r2SCAN+rVV10//rev-vdW-DF2 gives the reaction Co(iPr-amd)2* → Co(iPr-amd)* + iPr-amd* on Co/Si-terminated CoSi(100) (iPr-amd: N,N'-diisopropylacetamidinate) (remark: the same calculation in rev-vdW-DF2 missed its lab check; the energy of spin polarization is rev-vdW-DF2's; close to its periodic image, so may depend on the cell's size; may be bound too weakly, as this method favours another spin; no saddle was found on the path; the slab's lower magnetic state isn't used) an energy of the proposed path's top above the adsorbed reactant of 0.00 eV and an energy of the proposed path's top relative to the gas-phase reactant of -3.99 eV.
optB88-vdW//rev-vdW-DF2 predicts that Cl transfer from adsorbed SiCl3N(CH3)2 to the Mo/Si-terminated tetragonal MoSi2(110) surface to give SiCl2N(CH3)2* and Cl* (remark: the same calculation in rev-vdW-DF2 missed its lab check; no saddle was found on the path) has an energy of the proposed path's top above the adsorbed reactant of 0.00 eV and an energy of the proposed path's top relative to the gas-phase reactant of -1.74 eV.